| Crystal | Case | Functional | Remark | Initial-state In 1s core-level binding energy shift relative to the In average in the defect-free film [eV] | Defect-induced initial-state shift in the In 1s binding energy of the same atom [eV] |
|---|---|---|---|---|---|
| InGaZnO4 quenched into the amorphous state at 270 K ps⁻¹ | In atom (bonded to 6 O; 3.64 Å from the defect) at interstitial H (charge -1; as H on metal; nearest metals In at 1.8 Å, In at 1.9 Å, In at 2.6 Å, Zn at 3.2 Å and In at 3.6 Å) | r2SCAN | not checked against measurements; a learned potential made the glass; usually not the lowest form at this charge; without the cell's charged background, about 0.2 eV higher per unit of positive charge; with the core hole its sign may differ | -0.33 | -0.01 |